Computed values

Within OFR2, Ir substituting for Pt in SrPt2Cd4 [P42/mnm] (1 in 8) is found to have a density of states within about 0.4 eV of the Fermi level of 0.378 states/eV per atom.
NbPt3 [P21/m] was studied in GAM, where its density of states within about 0.4 eV of the Fermi level equals 0.548 states/eV per atom.
A neutral Pd vacancy defect (14-fold site) in Zr₃Pd₂Zn [P4mm] (cell size N_atoms = 24) was studied in DFT-PBEsol, where its density of states within about 0.4 eV of the Fermi level equals 0.825 states/eV per atom.
Within r²SCAN+SOC, a neutral Zn interstitial in RhZnSn [F-43m] (24-atom cell) is found to have a density of states within about 0.4 eV of the Fermi level of 0.395 states/eV per atom.
A sheet of Ta₂MoS₅Se was studied in DFT-PBEsol, where its density of states within about 0.4 eV of the Fermi level equals 0.571 states/eV per atom.
Within DFT-HSE06, Sc8AgGa2 [C2/m] is found to have a density of states within about 0.4 eV of the Fermi level of 0.778 states/eV per atom.
Within DFT-HSE06, a Ta dopant on a Ni site in Ni₃C (trinickel carbide) [R3̄c] (sublattice concentration 1/24) is found to have a density of states within about 0.4 eV of the Fermi level of 0.326 states/eV per atom.
Within SCAN+rVV10, a Cd dopant on a Zn site in TiZnIn₂ [P4/mmm] (sublattice concentration 1/8) is found to have a density of states within about 0.4 eV of the Fermi level of 0.365 states/eV per atom.
Within DFT-r2SCAN, a neutral vanadium vacancy defect in TaV₂Si₆ [C222] (cell size N_atoms = 36) is found to have a density of states within about 0.4 eV of the Fermi level of 0.357 states/eV per atom.
A Ca dopant on a Sn site in NiAs-type IrSn [P6₃/mmc] (6.25% Ca doping) was studied in LAK, where its density of states within about 0.4 eV of the Fermi level equals 0.407 states/eV per atom.
Within DFT-PBEsol, the neutral Mg self-interstitial in Mg₂Au₃Ag₄ [C2/m] (cell size N_atoms = 36) is found to have a density of states within about 0.4 eV of the Fermi level of 0.265 states/eV per atom.
Within DFT (LDA), the neutral N interstitial in Ti₄P₃ [I4̄3d] (cell size N_atoms = 28) is found to have a density of states within about 0.4 eV of the Fermi level of 0.664 states/eV per atom.
Within DFT-r2SCAN, TaCuGa₂ [P4/mmm] is found to have a density of states within about 0.4 eV of the Fermi level of 0.207 states/eV per atom.
Fe₈Co₅Ni₃ [P4mm] was studied in DFT (LDA), where its density of states within about 0.4 eV of the Fermi level equals 1.254 states/eV per atom, its spin polarisation near the Fermi level equals -71.64 % and its largest spin moment on one atom equals 2.662 μB.
PtPd₄Ag₂Au₂ [Immm] was studied in SCAN+rVV10, where its density of states within about 0.4 eV of the Fermi level equals 0.742 states/eV per atom.
In substituting for Al in C11b Cr2Al [I4/mmm] (1 in 9) was studied in HSE03 (remark: doubtful: the average over energy may be far from the value at the Fermi level itself, and can even change the other way), where its density of states within about 0.4 eV of the Fermi level equals 0.514 states/eV per atom.
Ba2Ag4Sn3Ge [P-4m2] was studied in DFT-r2SCAN, where its density of states within about 0.4 eV of the Fermi level equals 0.457 states/eV per atom.
Pd substituting for Pt in ScPtGe [Pnma] (1 in 8) was studied in BEEF-vdW, where its density of states within about 0.4 eV of the Fermi level equals 0.447 states/eV per atom.
Mg4YPt2 [P42/mnm] was studied in vdW-DF, where its density of states within about 0.4 eV of the Fermi level equals 0.520 states/eV per atom.
B substituting for P in ZrIrP [Pnma] (1 in 8) was studied in DFT-r2SCAN, where its density of states within about 0.4 eV of the Fermi level equals 0.321 states/eV per atom.
Ge substituting for C (next to 6 Ti) in HfTiGaC [P-3m1] (1 in 8) was studied in DFT-PBEsol, where its density of states within about 0.4 eV of the Fermi level equals 0.396 states/eV per atom.
Within rMS-RPBEl, Hf₃N [P6₃22] is found to have a density of states within about 0.4 eV of the Fermi level of 0.513 states/eV per atom.
Within DFT-HSE06, W3AgRh8 [P1] (far pair) (remark: doubtful: the average over energy may be far from the value at the Fermi level itself, and can even change the other way) is found to have a density of states within about 0.4 eV of the Fermi level of 0.458 states/eV per atom.
Within v2-sregTM, a neutral Al vacancy defect (11-fold site) in ScFeAl₅ [P4/mmm] (cell size N_atoms = 28) (remark: doubtful: the average over energy may be far from the value at the Fermi level itself, and can even change the other way) is found to have a density of states within about 0.4 eV of the Fermi level of 0.485 states/eV per atom.
V₃AsN [Cmcm] was studied in mBEEF, where its density of states within about 0.4 eV of the Fermi level equals 0.810 states/eV per atom.
A neutral C interstitial in HfTa2Nb3N6 [P-6m2] (48-atom cell) was studied in DFT-HSE06, where its density of states within about 0.4 eV of the Fermi level equals 0.162 states/eV per atom.
Within DFT-PBEsol, a neutral Ce vacancy defect (21-fold site) in CeNiB₄ [I4/mmm] (cell size N_atoms = 24) is found to have a density of states within about 0.4 eV of the Fermi level of 0.937 states/eV per atom.
A neutral Se vacancy defect (5-fold site) in Ba₃MgLa₃Se₈ [R3̄m] (cell size N_atoms = 30) was studied in r²SCAN+SOC, where its density of states within about 0.4 eV of the Fermi level equals 0.391 states/eV per atom.
BaPtBiO6 [P312] was studied in OFR2, where its density of states within about 0.4 eV of the Fermi level equals 0.622 states/eV per atom.
Within DFT-PBEsol, Cs₃KAg₄F₁₂ [P422] is found to have a density of states within about 0.4 eV of the Fermi level of 0.257 states/eV per atom and an energy of mixing from CsAgF3 and KAgF3 in the I4/mcm structure of 0.514 meV/atom.
A Ru dopant on a Fe site in FeCo₃Ni [R3m] (sublattice concentration 1/7) was studied in SOGGA, where its density of states within about 0.4 eV of the Fermi level equals 1.239 states/eV per atom, its spin polarisation near the Fermi level equals -40.52 %, its net spin moment of the cell equals 51.52 μB and its largest spin moment on one atom equals 2.183 μB.
Within DFT-HSE06, a neutral Zr interstitial in Zr2TiRh3 [Immm] (36-atom cell) is found to have a density of states within about 0.4 eV of the Fermi level of 0.405 states/eV per atom.